{"formula": "Ti at the symmetric Σ11 (113)[1-10] tilt GB in face-centered cubic Ir", "case": "substituting for Ir, 2.72 solute atoms per nm²", "xc": "r2SCAN + Landauer transport", "remark": "this method missed its lab check on pure metals' clean boundaries; the solute hardly binds there; the solute's site lies off the boundary plane; may not be converged", "added area-specific resistance vs. the undoped boundary [fΩ m²]": 0.183, "resistance-area product [fΩ m²]": 0.468, "1 − T̄ (T̄ = mean electron transmission probability) [%]": 48.8, "Landauer–Büttiker conductance per unit area [×10¹⁵ S/m²]": 1.043}
{"formula": "reaction 7 Al(C2H5)3(g) + TiF4(g) → Al3Ti(s) + 4 Al(C2H5)2F(g) + 13 C2H4(g) + 13/2 H2(g)", "xc": "optB88-vdW//rev-vdW-DF2", "remark": "this method missed its lab check, putting depositions too far uphill", "reaction energy from total electronic energies [eV]": 10.13, "reaction free energy at 200 °C with each gas at 1 bar [eV]": -1.26, "reaction free energy at 300 °C with each gas at 1 bar [eV]": -3.27, "reaction free energy at 400 °C with each gas at 1 bar [eV]": -5.25}
{"formula": "an isolated pair of neutral K and Sn atoms", "case": "lowest electronic state found, spin-unrestricted", "xc": "scalar-relativistic Hartree-Fock", "remark": "unlike r2SCAN's", "Nα − Nβ at R = 0.45 Å": 3, "Nα − Nβ at R = 0.9 Å": 1, "Nα − Nβ at R = 2 Å": 3}
{"formula": "stepped Si(001)-(2×1) with rebonded SB steps, H-terminated except at the reaction site", "case": "reaction SbCl3(g) → SbCl2* + Cl* (dissociative adsorption) at two neighbouring rebonded atoms at a step's foot (bare Si and bare Si), 4.73 nm² cell", "xc": "rev-vdW-DF2//r2SCAN+rVV10", "remark": "not checked against measurements", "reaction energy ΔE, separated reactants → product [eV]": -3.04}
{"formula": "O₃ on a chlorinated rutile TiO₂(110) slab with 2.6 terminal and 2.6 bridging Cl per square nanometre", "case": "coverage 0.87 per nm², intact", "xc": "r2SCAN+rVV10", "length of the shortest adsorbate-to-surface O-Ti bond [angstrom]": 2.29, "largest change in O–O bond distance upon adsorption [angstrom]": 0.021}
{"formula": "one Al atom on free-standing monolayer 1T-PtS2 with one S vacancy in the upper face", "xc": "RPBE on r2SCAN+rVV10 geometries", "remark": "the same calculation in r2SCAN+rVV10 missed its lab check; a lower state that displaces an atom of the sheet isn't counted", "maximum binding energy over all sites, relative to the free atom (positive = bound) [eV]": 3.01, "energy at the global minimum site vs. adatom on the pristine sheet [eV]": -1.73}
{"formula": "gas-phase dissociation IrCp(py)⁻ (rearranged) → IrCp⁻ + pyridine", "case": "py: pyridine", "xc": "ωB97M-V//ωB97X-D3(BJ)", "remark": "not checked against measurements; the ion is at best metastable; a dipole-bound anion wouldn't show in this basis", "ΔE_diss(0 K) [eV]": 2.37}
{"formula": "hydrolytic cleavage of the silicon–carbon bond of the low-k organosilicate model compound Si(CH₃)₂(OH)-CH₃ by H₃O⁺ in aqueous acid", "case": "3 further explicit waters, etchant at 1 mol/L, dissociative path", "xc": "ωB97M-V/C-PCM//B3LYP-D4", "remark": "this method missed its lab check; probably too high, as the hydronium must stay beside the bond", "Gibbs free energy of activation ΔG‡ at 25 °C for the greatest climb from the reactants or any previously reached minimum [kJ/mol]": 159.0, "log10 of the per-bond transition state theory rate in s⁻¹ at 25 °C in 1 M etchant": -15.1}
{"formula": "short-circuited SrVO₃/PbTiO₃/SrVO₃ (001) capacitor with a tetragonal P4mm film and SrO-terminated electrodes", "case": "17 cation planes thick, ending in TiO2, cubic perovskite SrVO3 strained to fit the film, abrupt single-domain model", "xc": "r2SCAN+rVV10", "remark": "not checked against measurements", "lower principal value of the electrode's lattice-mismatch strain when fitted to the film (positive if stretched) [%]": 1.5, "higher principal epitaxial strain of the electrode on the film (tensile positive) [%]": 1.5}
{"formula": "(Be, O)-codoped rock-salt Al₀.₆₇Sc₀.₃₃N with 4.17% of the cations replaced by Be and 4.17% of the anions by O", "case": "stress-free, one quasi-random Al30Sc16Be2N46O2 cell", "xc": "HSE06 on r2SCAN+rVV10 geometries", "remark": "the same calculation in r2SCAN+rVV10 missed its lab check", "relative energy with respect to the wurtzite phase [meV per formula unit]": 124.8}
{"formula": "amorphous In-Ga-Zn oxide (In:Ga:Zn = 1:1:4)", "case": "O atom (bonded to 2 In, 1 Ga and 1 Zn at 1.83 to 2.35 Å), defect-free, quenched sample 2", "xc": "HSE06 on r2SCAN geometries", "remark": "such values missed their lab check; a learned potential made the glass", "nuclear quadrupole coupling constant C_Q of ¹⁷O [MHz]": -2.68}
{"formula": "amorphous In-Ga oxide (In:Ga = 3:1)", "case": "In atom (bonded to 6 O at 2.12 to 2.32 Å), defect-free, quenched sample 2", "xc": "LAK on r2SCAN geometries", "remark": "such values missed their lab check, which had only other elements; a learned potential made the glass", "¹¹⁵In NMR quadrupolar coupling parameter C_Q [MHz]": -194}
{"formula": "HI* → H* + I* on Si-terminated NbSi₂(10-12)", "xc": "harmonic transition-state theory on r2SCAN+rVV10//rev-vdW-DF2", "remark": "the same calculation in rev-vdW-DF2 missed its lab check on barriers; the surface itself rearranges", "log10 k_fwd (s⁻¹) at 200 °C": 13.0, "log10 k_fwd (s⁻¹) at 300 °C": 13.1, "log10 k_fwd (s⁻¹) at 400 °C": 13.1, "lg(k_rev/s⁻¹) at 300 °C, site-normalised, unit coverages": -3.1, "log10 of the reaction probability per gas-surface collision at 300 °C": 0.0}
{"formula": "gaseous SnMe3(vinyl)", "xc": "PBE0-D3(BJ)", "dipole moment [D]": 0.25, "highest occupied molecular orbital eigenvalue, ε_HOMO [eV]": -7.40, "computed HOMO–LUMO gap [eV]": 7.08, "zero point energy [kJ/mol]": 392.5, "standard absolute molar entropy, 298 K [J/(mol K)]": 437, "harmonic ν̃ of the most intense IR band [1/cm]": 780}
{"formula": "180° wall between polar domains on the (21-30) plane of wurtzite Ga₀.₆₈₅Sc₀.₃₁₅N", "case": "an IDB* with a kink every 2½ cells, whose step moves those kinks, one random arrangement of 216 sites", "xc": "LDA on r2SCAN+rVV10 geometries", "remark": "not checked against measurements", "σDW [mJ/m²]": 248}
{"formula": "ZnMe2 adsorbed on bare β-Ga2O3(010)", "case": "coverage 0.73 per nm², intact", "xc": "HSE06-D3//r2SCAN+rVV10", "remark": "not checked against measurements; the surface is metastable, as it has a lower form; at best metastable, as a reacted form is lower in r2SCAN+rVV10", "E_slab+ads − E_slab − E_ads,free [eV]": -2.17}